Task: estimate the BEEF-vdW result for Pd2Cu2InSn in I4mm.
Answer: mean density of states in a window of roughly ±0.2 eV centred on EF 0.440 states/eV per atom

Q: What does HSE give for the CuSnSb (11-20) surface in P3m1 (10.1 Å slab)?
A: The mean density of states in a window of roughly ±0.2 eV centred on EF is 0.303 states/eV per atom.

Task: estimate the r²SCAN result for a free-standing 2D crystal of V2Se3 in C2/m (1-layer-thick film) (remark: doubtful: the average over energy may be far from the value at the Fermi level itself, and can even change the other way).
Answer: mean density of states in a window of roughly ±0.2 eV centred on EF 0.361 states/eV per atom

Q: What does r²SCAN give for the Fe4CoPd2Ni (110) surface in P4mm (5.6 Å slab)?
A: The mean density of states in a window of roughly ±0.2 eV centred on EF is 0.628 states/eV per atom, the spin polarisation in the vicinity of the Fermi level is -55.22 % and the maximum atom-resolved spin moment is 3.379 μB.

Q: What does HSE03 give for the MgYSc4 (101) surface in P4/mmm (9.6 Å slab)?
A: The mean density of states in a window of roughly ±0.2 eV centred on EF is 1.253 states/eV per atom.

Q: What does GGA-PBEsol give for the TiAl2 (001) surface in Pmmn (8.4 Å slab)?
A: The mean density of states in a window of roughly ±0.2 eV centred on EF is 0.873 states/eV per atom.

Task: estimate the GGA-PBEsol result for the HfCoGe2 (100) surface in P4/nmm (11.3 Å slab).
Answer: mean density of states in a window of roughly ±0.2 eV centred on EF 0.532 states/eV per atom

Q: What does SOGGA give for the RhPt4 (10-11) surface in R-3m (4.8 Å slab)?
A: The mean density of states in a window of roughly ±0.2 eV centred on EF is 1.740 states/eV per atom.

Q: What does r²SCAN give for the In3Te (110) surface in P4/mmm (11.1 Å slab) (remark: doubtful)?
A: The mean density of states in a window of roughly ±0.2 eV centred on EF is 0.321 states/eV per atom.

Q: What does r2SCAN+rVV10 give for the Ti4Fe (100) surface in I4/m (3.5 Å slab)?
A: The mean density of states in a window of roughly ±0.2 eV centred on EF is 1.091 states/eV per atom.

Q: What does GGA-PBEsol give for a (101) film of Ta3WMn2 (about 12 Å thick ({310} on the underlying cubic axes), with Fe for the outermost Mn)?
A: The mean density of states in a window of roughly ±0.2 eV centred on EF is 0.851 states/eV per atom, the spin polarisation in the vicinity of the Fermi level is -0.65 % and the maximum atom-resolved spin moment is 1.314 μB.

Task: estimate the DFT-LDA result for the Nb2CuCS2 (11-20) surface in P3m1 (10.0 Å slab).
Answer: mean density of states in a window of roughly ±0.2 eV centred on EF 0.389 states/eV per atom

Task: estimate the r2SCAN+D3(BJ) result for the ScRu4Sn6 (001) surface in I-42m (4.9 Å slab) (remark: doubtful).
Answer: mean density of states in a window of roughly ±0.2 eV centred on EF 0.914 states/eV per atom

Task: estimate the optB88-vdW result for YScAu2Ga2 in P-3m1.
Answer: mean density of states in a window of roughly ±0.2 eV centred on EF 0.415 states/eV per atom

Task: estimate the HSE result for the (010) surface of In2Te in Cmcm (12.9 Å film).
Answer: mean density of states in a window of roughly ±0.2 eV centred on EF 0.287 states/eV per atom

Q: What does r²SCAN give for the Ti6In2O (10-10) surface in P-3m1 (10.2 Å slab)?
A: The mean density of states in a window of roughly ±0.2 eV centred on EF is 1.162 states/eV per atom.

Task: estimate the GGA-PBEsol result for a film with its surfaces parallel to the (010) planes of TaPt2Si3 (~9 Å thick, indexed on the ordered crystal's axes, outermost Ta replaced by Hf).
Answer: mean density of states in a window of roughly ±0.2 eV centred on EF 0.568 states/eV per atom

Task: estimate the v2-sregTM result for Sr4CaZn in P4/mmm.
Answer: mean density of states in a window of roughly ±0.2 eV centred on EF 1.165 states/eV per atom

Q: What does HSE give for the (100) surface of Mg6RhAg in I4/mmm (6.8 Å film) (remark: doubtful)?
A: The mean density of states in a window of roughly ±0.2 eV centred on EF is 0.273 states/eV per atom.

Task: estimate the EV93 result for the (010) surface of Zr2NiSi2 in C2/m (5.8 Å film).
Answer: mean density of states in a window of roughly ±0.2 eV centred on EF 0.875 states/eV per atom

Task: estimate the r²SCAN result for the GaAlAsSb (010) surface in Cm (8.0 Å slab).
Answer: mean density of states in a window of roughly ±0.2 eV centred on EF 0.451 states/eV per atom

Task: estimate the r2SCAN+rVV10 result for V4MoMn5 in P4/mmm.
Answer: mean density of states in a window of roughly ±0.2 eV centred on EF 0.438 states/eV per atom

Task: estimate the r²SCAN result for the Sc2InN (001) surface in Cmcm (4.5 Å slab).
Answer: mean density of states in a window of roughly ±0.2 eV centred on EF 0.553 states/eV per atom

Task: estimate the GAM result for the Zr6RuIn (10-10) surface in R-3 (7.0 Å slab).
Answer: mean density of states in a window of roughly ±0.2 eV centred on EF 1.292 states/eV per atom

Task: estimate the GGA-PBEsol result for SrMgPtGa2 in Imm2.
Answer: mean density of states in a window of roughly ±0.2 eV centred on EF 0.545 states/eV per atom, Voigt–Reuss–Hill shear modulus 24.57 GPa, E_Hill 65.46 GPa, νH 0.332, longitudinal sound speed in the polycrystalline material 3.723 km s⁻¹ and polycrystalline transverse sound velocity 1.866 km s⁻¹

Task: estimate the GGA-PBEsol result for a film with its surfaces parallel to the (100) planes of SrMgAg (~9 Å thick, indexed on the ordered crystal's axes, outermost Ag replaced by Hg) (remark: doubtful).
Answer: mean density of states in a window of roughly ±0.2 eV centred on EF 0.816 states/eV per atom

Task: estimate the r²SCAN result for the LaYSbO2 (100) surface in I4mm (7.8 Å slab) (remark: doubtful).
Answer: mean density of states in a window of roughly ±0.2 eV centred on EF 0.197 states/eV per atom

Q: What does r2SCAN+SOC give for the YRhGe (110) surface in Pnma (3.6 Å slab)?
A: The mean density of states in a window of roughly ±0.2 eV centred on EF is 0.753 states/eV per atom.

Task: estimate the GGA-PBEsol result for the Cr5Al (101) surface in P4/mmm (10.9 Å slab) (remark: doubtful).
Answer: mean density of states in a window of roughly ±0.2 eV centred on EF 0.803 states/eV per atom, spin polarisation in the vicinity of the Fermi level 3.90 % and maximum atom-resolved spin moment 2.356 μB

Task: estimate the vdW-DF-cx result for Rh5Pt in P4/mmm.
Answer: mean density of states in a window of roughly ±0.2 eV centred on EF 1.435 states/eV per atom

Q: What does HLE17 give for the AgAl3 (110) surface in P4/nmm (10.2 Å slab)?
A: The mean density of states in a window of roughly ±0.2 eV centred on EF is 0.475 states/eV per atom.

Task: estimate the MS-B86bl result for a film with its surfaces parallel to the (110) planes of LaNi3Zn2 (~12 Å thick, indexed on the ordered crystal's axes, outermost Ni replaced by Pt).
Answer: mean density of states in a window of roughly ±0.2 eV centred on EF 0.620 states/eV per atom